First-principles data

crystal, functional, remark, thermodynamic threshold energy at 0 K [eV]
"ionizing electron–Cr(CO)4(OH2) collision in the gas phase that yields the Cr(CO)4 cation, a neutral H2O fragment and 2 free electrons", r2SCAN-D4//ωB97X-D3(BJ), not checked against measurements; a ground state's spin is unsure, 8.79